Computed values

Hf$_4$TiVN$_4$ in No. 8 / PBEsol+DMFT / largest paramagnetic-state d-shell local moment at long times 0.410 μB / maximum equal-time d-shell moment 1.870 μB / quasiparticle mass enhancement 1.234
CuCo$_2$Sn$_2$ in No. 51 / PBEsol+DMFT / largest paramagnetic-state d-shell local moment at long times 0.270 μB / maximum equal-time d-shell moment 1.377 μB
SrLa$_3$Ti$_4$O$_{12}$ in No. 25, point defect V$_{La}$ (q = 0) (site 1 of 3), 40-atom host supercell / PBEsol+DMFT / largest paramagnetic-state d-shell local moment at long times 0.208 μB / maximum equal-time d-shell moment 1.254 μB
NaBaIrH$_6$ in No. 216, point defect Ti$_{Ir}$, 1-in-4 replacement / PBEsol+DMFT / largest paramagnetic-state d-shell local moment at long times 1.005 μB / maximum equal-time d-shell moment 1.485 μB
BaRhPtIn$_2$(100) in No. 129, 4.6 Å thick film / PBEsol+DMFT / largest paramagnetic-state d-shell local moment at long times 0.055 μB / maximum equal-time d-shell moment 1.091 μB / quasiparticle mass enhancement 1.043
ScNiP(010) in No. 62, 3.7 Å thick film / PBEsol+DMFT / largest paramagnetic-state d-shell local moment at long times 0.055 μB / maximum equal-time d-shell moment 0.976 μB / quasiparticle mass enhancement 1.075
LaCrF$_6$ in No. 225, point defect Cl$_{F}$, 1-in-24 replacement / PBEsol+DMFT / largest paramagnetic-state d-shell local moment at long times 2.946 μB / maximum equal-time d-shell moment 3.040 μB
Pt7Ag2 in P-31m, Ni substituting for Pt (next to 6 Ag and 6 Pt), 1 in 21 / PBEsol+DMFT / largest paramagnetic-state d-shell local moment at long times 0.759 μB / maximum equal-time d-shell moment 1.047 μB
YMo$_2$Si$_2$C in No. 123 / PBEsol+DMFT / largest paramagnetic-state d-shell local moment at long times 0.109 μB / maximum equal-time d-shell moment 1.715 μB
ordered TaW$_{0.5}$Mo$_{0.5}$(110) in No. 123, 4.5 Å thick film / PBEsol+DMFT / largest paramagnetic-state d-shell local moment at long times 0.183 μB / maximum equal-time d-shell moment 1.784 μB / quasiparticle mass enhancement 1.052
HfVO$_4$(010) in No. 13, 10.2 Å thick film / PBEsol+DMFT / largest paramagnetic-state d-shell local moment at long times 0.983 μB / maximum equal-time d-shell moment 1.552 μB
ZrV$_2$Ga$_4$ in No. 139 / PBEsol+DMFT / largest paramagnetic-state d-shell local moment at long times 0.227 μB / maximum equal-time d-shell moment 1.906 μB / quasiparticle mass enhancement 1.241
MnRu2Sb in Fm-3m, Fe substituting for Mn, 1 in 8 / PBEsol+DMFT / largest paramagnetic-state d-shell local moment at long times 3.728 μB / maximum equal-time d-shell moment 3.855 μB
LaNiO$_6$I(11$\bar{2}$0) in No. 149, 10.4 Å thick film / PBEsol+DMFT / largest paramagnetic-state d-shell local moment at long times 1.111 μB / maximum equal-time d-shell moment 1.435 μB
VSn$_2$Pt$_2$Se$_{10}$ in No. 164, neutral vanadium antisite on the platinum site, 45-atom host supercell / PBEsol+DMFT / largest paramagnetic-state d-shell local moment at long times 1.806 μB / maximum equal-time d-shell moment 2.325 μB
Ta$_2$Nb, thin (10$\bar{1}$0)-oriented layer, roughly 12 Å in thickness, corresponding to a {211} face of the cubic parent / PBEsol+DMFT / largest paramagnetic-state d-shell local moment at long times 0.130 μB / maximum equal-time d-shell moment 1.735 μB / quasiparticle mass enhancement 1.033
ScCo$_4$Sb$_2$ in No. 136, point defect Nb$_{Sc}$, 1-in-4 replacement / PBEsol+DMFT / largest paramagnetic-state d-shell local moment at long times 0.598 μB / maximum equal-time d-shell moment 1.797 μB
FePtNi$_2$ in No. 139 / PBEsol+DMFT / largest paramagnetic-state d-shell local moment at long times 2.552 μB / maximum equal-time d-shell moment 2.780 μB
ZrFe4Si2 in P42/mnm, (100) surface, 3.4 Å film / PBEsol+DMFT / largest paramagnetic-state d-shell local moment at long times 2.277 μB / maximum equal-time d-shell moment 2.601 μB
Y$_2$IrRh in No. 123, point defect V$_{Ir}$ (q = 0), 32-atom host supercell / PBEsol+DMFT / largest paramagnetic-state d-shell local moment at long times 0.081 μB / maximum equal-time d-shell moment 1.182 μB
Ba2LaRuO6 in R-3, N substituting for O, 1 in 18 / PBEsol+DMFT (remark: not the ground state) / largest paramagnetic-state d-shell local moment at long times 2.422 μB / maximum equal-time d-shell moment 2.728 μB
Sr2FeCoN4 in Cmc21 / PBEsol+DMFT / largest paramagnetic-state d-shell local moment at long times 0.349 μB / maximum equal-time d-shell moment 1.885 μB / quasiparticle mass enhancement 1.349
Sc$_2$MnNi$_3$ in No. 194 / PBEsol+DMFT / largest paramagnetic-state d-shell local moment at long times 2.708 μB / maximum equal-time d-shell moment 3.074 μB
LaRh2B2N in I4/mmm, S substituting for N, 1 in 5 / PBEsol+DMFT / largest paramagnetic-state d-shell local moment at long times 0.035 μB / maximum equal-time d-shell moment 1.232 μB
MnRhP in P31m / PBEsol+DMFT / largest paramagnetic-state d-shell local moment at long times 3.093 μB / maximum equal-time d-shell moment 3.345 μB
TiAu$_2$ in No. 139, point defect As$_{Au}$, 1-in-18 replacement / PBEsol+DMFT / largest paramagnetic-state d-shell local moment at long times 0.642 μB / maximum equal-time d-shell moment 1.693 μB
Fe$_3$Ni$_5$ in No. 65 / PBEsol+DMFT / largest paramagnetic-state d-shell local moment at long times 2.305 μB / maximum equal-time d-shell moment 2.614 μB
Ni$_4$ZnO$_5$(100) in No. 12, 4.3 Å thick film / PBEsol+DMFT (remark: not the ground state) / largest paramagnetic-state d-shell local moment at long times 1.823 μB / maximum equal-time d-shell moment 1.883 μB
double perovskite Ca$_2$NiWO$_6$ / PBEsol+DMFT / largest paramagnetic-state d-shell local moment at long times 1.853 μB / maximum equal-time d-shell moment 1.898 μB
trirutile WV$_2$O$_6$ / PBEsol+DMFT / largest paramagnetic-state d-shell local moment at long times 1.820 μB / maximum equal-time d-shell moment 2.115 μB
Co(0001) in No. 191, 8.0 Å thick film / PBEsol+DMFT / largest paramagnetic-state d-shell local moment at long times 1.504 μB / maximum equal-time d-shell moment 1.847 μB / quasiparticle mass enhancement 2.760
V$_3$CoGaSe$_8$ in No. 160, point defect Ga$_{Se}$ (q = 0) (next to 1 Co, 1 Ga and 2 V), 26-atom host supercell / PBEsol+DMFT / largest paramagnetic-state d-shell local moment at long times 0.935 μB / maximum equal-time d-shell moment 2.024 μB